First-principles data

InCdAgSe3 [C222_1, orthorhombic] by r2SCAN meta-GGA → electronic permittivity by r2SCAN 7.71
GeSiS3 [P2_1/c, monoclinic] by r2SCAN meta-GGA → electronic permittivity by r2SCAN 5.85
In2(CN2)3 [R-3c] by r2SCAN meta-GGA → electronic permittivity by r2SCAN 3.82
RuC4O4 [Ibam] by r2SCAN meta-GGA → electronic permittivity by r2SCAN 3.57
BiK2Cl5 [Pnma, orthorhombic] by r2SCAN meta-GGA → electronic permittivity by r2SCAN 3.38
In3YS6 [P2_1/m, monoclinic] by r2SCAN meta-GGA → electronic permittivity by r2SCAN 7.60
MgSi16O32 [P2/m, monoclinic] by r2SCAN meta-GGA → electronic permittivity by r2SCAN 2.23
BeGeAs2 [I-42d] by r2SCAN meta-GGA → electronic permittivity by r2SCAN 11.08
Pd3TlO4 [Fm-3m, cubic] by r2SCAN meta-GGA → electronic permittivity by r2SCAN 10.70
BeGa2S4 [I-4] by r2SCAN meta-GGA → electronic permittivity by r2SCAN 5.49
Mg3Nb6O11 [P-3m1] by r2SCAN meta-GGA → electronic permittivity by r2SCAN 6.80
GaInAg2S4 [I-4, tetragonal] by r2SCAN meta-GGA → electronic permittivity by r2SCAN 6.35
stannite GaZn2CuS4 by r2SCAN meta-GGA → electronic permittivity by r2SCAN 6.29
KBaPS4 [Pnma] by r2SCAN meta-GGA → electronic permittivity by r2SCAN 3.83
Pb2Ca3BaO8 [Pm, monoclinic] by r2SCAN meta-GGA → electronic permittivity by r2SCAN 4.38
TaTiGaO6 [P4_2nm, tetragonal] by r2SCAN meta-GGA → electronic permittivity by r2SCAN 5.45